{"formula": "ZrGe2O6", "sg": "P-31m", "xc": "DFT-LDA", "bulk modulus B0 [GPa]": 245}
{"formula": "AgCoSe2", "sg": "I-42d, no. 122", "xc": "GGA-PBEsol", "volume per atom [Å^3/atom]": 21.3}
{"formula": "Ca2GaIr2Si", "sg": "P4mm, no. 99", "xc": "PET-MAD-S 1.6 (machine-learned potential)", "volume per atom [Å^3/atom]": 20.6}
{"formula": "Au2S2SiTe2Zn", "sg": "C2, no. 5", "xc": "PBEsol+D3(BJ)", "formation enthalpy [eV/atom]": -0.17}
{"formula": "AuSr2", "sg": "Pnnm, no. 58", "xc": "vdW-DF-C09", "density of states within about 0.2 eV of the Fermi energy [states/eV per atom]": 0.526}
{"formula": "CoIn2", "sg": "P4/mmm", "xc": "SevenNet-0 (machine-learned potential)", "C44 [GPa]": 15.46, "Poisson's ratio (Voigt–Reuss–Hill average)": 0.387, "vL (polycrystal) [km/s]": 3.942, "vt (polycrystal) [km/s]": 1.690, "Debye characteristic temperature from elastic data [K]": 210.5}
{"formula": "Cd2MgS3", "sg": "P-3m1, no. 164", "case": "under biaxial strain of +4.5% in the (0001) plane", "xc": "r²SCAN", "unit-cell parameter a [angstrom]": 3.971, "cell length c [angstrom]": 9.013, "density [g/cm3]": 4.658, "mean distance to the closest neighbouring atom [angstrom]": 2.728, "shortest center-to-vertex distance in the Mg coordination polyhedron [angstrom]": 2.697, "distance from Mg to its farthest first-shell neighbor [angstrom]": 2.697}
{"formula": "CdMg3S3Se", "sg": "Cm, no. 8", "xc": "r²SCAN", "mean interatomic distance between cadmium and its 4 nearest neighbouring atoms [angstrom]": 2.560, "mean interatomic distance between magnesium and its 4 nearest neighbouring atoms [angstrom]": 2.489}